Simulation summary

Q: What does r2SCAN+U give for orthorhombic TiGd2O5(210) surface (remark: with the H2O split)?
A: The H2O adsorption energy at a metal or metalloid cation site is -1.41 eV and the adsorption energy difference (CO minus H2O) at a metal or metalloid cation site is 1.03 eV.

Q: What does r2SCAN+rVV10 give for AlSbSe3 in Cmc2_1?
A: The computed smallest direct band-gap energy Eg,dir is 1.77 eV.

Task: estimate the r²SCAN result for CdTi2N in P6_3/mmc.
Answer: net magnetic moment μ 0.00 μ_B/atom

Q: What does r2SCAN+rVV10 give for HgSc3S in Pnma?
A: The modulus of rigidity (G) is 48 GPa and the Young's modulus is 122 GPa.

Task: estimate the r2SCAN+rVV10 result for Zr3AlN4 in Pm-3m.
Answer: bulk modulus 247 GPa

Task: estimate the r2SCAN+rVV10 result for half-Heusler TiPtSn in F-43m.
Answer: calculated density 10.22 g/cm3, signed distance to the hull of all other phases (positive above) -245 meV/atom and E_coh per atom 5.73 eV per atom

Task: estimate the r²SCAN result for N in an interstitial position in CuTaTi in P4/nmm.
Answer: N binding energy (one added atom) 3.18 eV, volume occupied by a single inserted N atom 6.2 Å^3 and change in total magnetic moment of the cell on adding one N atom 0.00 μ_B

Task: estimate the the RPA on formation and cohesion (on r2SCAN's orbitals) result for Mo3Si4 in I4/mmm.
Answer: formation energy from exact exchange plus RPA correlation (EXX+RPA) -0.38 eV per atom and cohesive energy E_coh from ACFDT-RPA 5.65 eV per atom